Zn2TeSe in P-4m2, #115
functional: WC
calculated electronic band gap: 0.71 eV
experiment: ZnSe0.5Te0.5 (alloy, F-43m): band gap = 2.3 eV

TaNbO5 in Pmc21, neutral Nb-on-Ta antisite, 28-atom cell, from the pure elements
functional: LDA
E_f: 0.72 eV

AgPAsI in Pmm2, #25, (110) surface plane, thickness t = 5.5 Å
functional: PBEsol
surface energy σ: 0.10 J m⁻²

ZrSnS2Se2 in P2/m, #10, 2D sheet, 3 ML
functional: PBE+D3(BJ)
cleavage energy Ecl: 0.40 J m⁻²